Computed values

HSE06 gives the Ge_Al–Zr_Al complex in sapphire (Al2O3) (charge +1, spin 1/2, about C3 symmetry, nucleus: Al with 6 O at 1.82 to 2.06 Å, 2.92 Å from the atom with the most spin, mean of 3 alike) (remark: this charge is never the stable one; the isotropic part lacks core polarization) an isotropic hyperfine parameter a for ²⁷Al of -4.16 MHz and an axial part b of the aluminum-27 hyperfine interaction (A∥ = A_iso + 2b) of 0.49 MHz.
HSE06 gives Ir_Al in 2H-AlN (charge +1, spin 1/2, about C1 symmetry, nucleus: Al with 4 N at 1.88 to 1.92 Å, 3.23 Å from the atom with the most spin) (remark: the isotropic part lacks core polarization) an isotropic hyperfine parameter a for ²⁷Al of 10.6 MHz and an axial part b of the aluminum-27 hyperfine interaction (A∥ = A_iso + 2b) of 0.92 MHz.